DFT results

adsorbed HfCl$_4$ on β-Si$_3$N$_4$(0001) with surface densities of 6.0 nm⁻² NH$_2$ and 6.0 nm⁻² NH, molecular adsorbate, areal density 0.67 nm⁻² by RPA@PBEsol//r²SCAN+rVV10 (remark: not checked against measurements) -> adsorption energy (negative if bound) -1.17 eV
Mo(110) with 0.9 F/nm² on the terrace, etch step *MoO + *F → MoOF(g) (the Mo is an adatom, and takes F from the terrace), cell area 1.12 nm² by RPBE//r²SCAN+rVV10 (remark: not checked against measurements) -> reaction energy (to the adsorbed products, before desorption) -0.44 eV, reaction energy (to the adsorbed product in its lowest form found) -0.75 eV
SiC (space group F$\bar{4}$3m), B substituting for Si at an intrinsic stacking fault (ISF) on (111), charge state -1 by r²SCAN (VASP) (remark: not checked against measurements; uncertain by about 0.01 eV from the potential step across the fault) -> segregation energy (on the site nearest the fault plane, negative if bound, from the side of the polar fault on which the guest's energy is lower) 0.135 eV, segregation energy (on the lowest site near the fault, negative if bound, from the side of the polar fault on which the guest's energy is lower) -0.005 eV
gas-phase reaction Rh(EtCp)(chd) → Rh(cyclo[CH2CHCHCHCHCH]) + cyclo[C(CH2CH3)CHCH2CHCH], chd: 1,3-cyclohexadiene by optB88-vdW//PBE0-D3(BJ) (remark: not checked against measurements; a ground state's spin is unsure) -> reaction enthalpy at 298 K 327.0 kJ/mol
CH$_3$CH(CH$_3$)NC(CH$_3$)NC(CH$_3$)CH$_3$ adsorbed on Ni-terminated δ-Ni$_2$Si(100) (axes b < a < c) by r²SCAN+rVV10//rev-vdW-DF2 (remark: the same calculation in rev-vdW-DF2 missed its lab check) -> adsorption energy (negative if bound) -2.80 eV, formation energy (against CH4(g), NH3(g) and H2(g)) 6.14 eV
gas-phase fragmentation of OsH$_2$⁺ to H⁺ and neutral OsH by ωB97M-V//ωB97X-D3(BJ) (remark: not checked against measurements) -> dissociation energy at 0 K 7.84 eV
clean (100)-oriented TiN surface, surface Ti atom (bonded to 5 N, and to Cl of the adsorbate; 0.1 Å below the adsorbate-free surface's top heavy atom; one of 3 alike) beside reacted SiHCl3 (split into Cl2HSi (on Ti) and Cl (on Ti)), coverage 0.86 × 10¹⁴ cm⁻² by r²SCAN on r²SCAN+rVV10 geometries (remark: other products may be lower) -> Bader charge of Ti (ground state) 1.87 e, Bader charge of Ti (with the core hole, counting its charge) 1.49 e, range of the initial-state Ti 2p3/2 shifts over the like atoms (highest less lowest) 0.32 eV
cluster of 6 Mn atoms on a WSe$_2$ monolayer, unreacted with the surface by rev-vdW-DF2 (remark: the same calculation in r2SCAN+rVV10 missed its lab check; the flat form isn't level) -> energy of the heaped or upright form less the flat-lying form -0.68 eV
Hf(NEtMe)4 adsorbed on amorphous SiO2 with 4.1 OH per nm², molecular adsorbate, areal density 0.69 nm⁻² by r²SCAN+rVV10 (remark: one small patch, and a learned potential made the glass; the surface is metastable, as it has a lower form; at best metastable, as a reacted form is lower in r2SCAN+rVV10) -> deformation energy of the surface 2.80 eV, deformation energy of the adsorbate 1.25 eV, interaction energy of the deformed adsorbate and surface -5.57 eV, nonlocal dispersion term of the adsorption energy -0.96 eV
twin boundary along (312) in the β phase of tin by RPBE (remark: not checked against measurements; may depend on the cell's size) -> work of separation 0.51 J/m²
gas-phase dissociation Ni(dmamp)2⁻ → Ni(dmamp)⁻ + dmamp, dmamp: 1-dimethylamino-2-methyl-2-propoxo by ωB97M-V//ωB97X-D3(BJ) (remark: not checked against measurements; the double hybrid and the other functionals disagree; a ground state's spin is unsure) -> dissociation energy at 0 K 4.49 eV
pristine Ru(0001), reaction [C2H3N3]* + Ru(tmm)(CO)3 → [C2H3N3]Ru(tmm)(CO)2* + CO (Ru(tmm)(CO)3 = tricarbonyl(trimethylenemethane)ruthenium) at a full inhibitor layer of 1,2,4-triazole (bound by triazole → C2H3N3*; 3.8 per nm²), less one molecule per cell,, in-plane cell area 1.57 nm², pressure of the gas 10 Pa by transition-state theory on optB88-vdW//r²SCAN+rVV10 (remark: not checked against measurements; from a constrained structure, not a true saddle; other bonds change too; the rate leaves out the wait in a deeper state, so may be far too fast; the top may be a constrained point on the way into the layer; with estimated vibrations) -> log10 of the net rate per site in s⁻¹, ignoring competing reactions (150 °C) 3.8, log10 of the net rate per site in s⁻¹, ignoring competing reactions (250 °C) 3.1, log10 of the net rate per site in s⁻¹, ignoring competing reactions (350 °C) 2.5